[r²SCAN+U] Mn₂NbV₃(PO₄)₆ (P1): largest local spin moment inside an integration sphere = 4.33 Bohr magnetons
[r2SCAN meta-GGA] Y₄AgAl (P4/mmm): largest local spin moment inside an integration sphere = 0.30 Bohr magnetons
[r2SCAN meta-GGA] Sc₃CrPd₁₂ (P4/mmm): largest local spin moment inside an integration sphere = 3.47 Bohr magnetons
[r2SCAN meta-GGA] Cu₂MnSn₃S₈ (R3̄m): largest local spin moment inside an integration sphere = 4.30 Bohr magnetons
[r²SCAN+U] Ce2O3 (P-3m1): largest local spin moment inside an integration sphere = 0.92 Bohr magnetons
[r2SCAN meta-GGA] Gd₅O₄(SeO₃)₂Cl₃ (C2/m): largest local spin moment inside an integration sphere = 6.87 Bohr magnetons
[r2SCAN meta-GGA] V2Rh5Ga (Pbam): largest local spin moment inside an integration sphere = 0.78 Bohr magnetons, altermagnetic stabilisation energy, min E_other − min E_AM = -17 meV per magnetic atom
[r2SCAN meta-GGA] V₄WPt₅ (P4/mmm): largest local spin moment inside an integration sphere = 1.43 Bohr magnetons
[r2SCAN meta-GGA] YMnCoC₂ (I4̄m2): largest local spin moment inside an integration sphere = 1.08 Bohr magnetons
[r2SCAN meta-GGA] ScMn₂B₂ (I4/mmm): largest local spin moment inside an integration sphere = 2.44 Bohr magnetons
[r2SCAN meta-GGA] V₅Rh₆Ga (Immm): largest local spin moment inside an integration sphere = 1.11 Bohr magnetons
[r²SCAN+rVV10] Na₅Ce₃Te₈ (R3̄m): largest local spin moment inside an integration sphere = 0.66 Bohr magnetons
[r2SCAN meta-GGA] FeRu₃ (Pmm2): largest local spin moment inside an integration sphere = 2.80 Bohr magnetons
[r2SCAN meta-GGA] K₂RuO₄ (Pnma): largest local spin moment inside an integration sphere = 0.79 Bohr magnetons, altermagnetic stabilisation energy, min E_other − min E_AM = -2.7 meV per magnetic atom
[r²SCAN+U] CoF3 (C222): largest local spin moment inside an integration sphere = 3.10 Bohr magnetons, altermagnetic stabilisation energy, min E_other − min E_AM = -99 meV per magnetic atom [experiment: CoF3 (R-3c): ordered moment 4.4 μB (for Co, 4.2 K)]
[r²SCAN+U] Ba₃Mn₂ZrO₉ (P6₃/mmc): largest local spin moment inside an integration sphere = 2.59 Bohr magnetons, altermagnetic stabilisation energy, min E_other − min E_AM = -8.6 meV per magnetic atom